DFT results

Formula	Symmetry	Functional	Product of resistivity and electron mean free path along the least favourable axis [×10⁻¹⁶ Ω m²]
ordered Hf0.5Zr0.5RhCuIn	P-4m2	r2SCAN meta-GGA	12.8
erbium ruthenium germanide (Er3Ru2Ge3)	Cmcm	r2SCAN meta-GGA	50.0
intermetallic Ba2ZnBi5	I4mm	r2SCAN+rVV10	29.9
intermetallic Hf3FeRu2	P4/mmm	r2SCAN meta-GGA	45.7